{"formula": "FeCuSi", "sg": "Cmcm", "xc": "r²SCAN", "formation energy [eV atom⁻¹]": -0.03}
{"formula": "LiAg₃C₄N₄S₄", "sg": "No. 1", "xc": "PET-OMAD-S (machine-learned potential)", "formation energy [eV atom⁻¹]": 0.12}
{"formula": "RbMg₄PAs₂", "sg": "No. 123", "xc": "r²SCAN", "formation energy [eV atom⁻¹]": -0.81}
{"formula": "ScCo₂Ga", "sg": "No. 63", "xc": "MACE-MPA-0 (machine-learned potential)", "remark": "doubtful: it relaxed to a cell whose proportions differ from the given one's by over 8%", "formation energy [eV atom⁻¹]": -0.27}
{"formula": "YSc₂Ge₄", "sg": "No. 71", "xc": "r²SCAN", "formation energy [eV atom⁻¹]": -0.76}
{"formula": "SrAg₄Zn", "sg": "No. 187", "xc": "rMS-RPBEl", "formation energy [eV atom⁻¹]": -0.20}
{"formula": "RuNi₂Si₄", "sg": "No. 166", "xc": "PBEsol", "formation energy [eV atom⁻¹]": -0.42}
{"formula": "Y₃Ni₂AuAl₃", "sg": "No. 189", "xc": "r²SCAN", "formation energy [eV atom⁻¹]": -0.66}
{"formula": "Sn₅Pb₃Si₂", "sg": "No. 44", "xc": "PBEsol", "formation energy [eV atom⁻¹]": 0.22}
{"formula": "LaCr₂AlO₆", "sg": "No. 146", "xc": "PBEsol", "remark": "not the ground state", "formation energy [eV atom⁻¹]": -2.55}
{"formula": "CrIrGa", "sg": "No. 156", "xc": "MACE-MPA-0 (machine-learned potential)", "formation energy [eV atom⁻¹]": -0.21}
{"formula": "Ni₃CuAl₃", "sg": "No. 160", "xc": "SevenNet-0 (machine-learned potential)", "formation energy [eV atom⁻¹]": -0.15}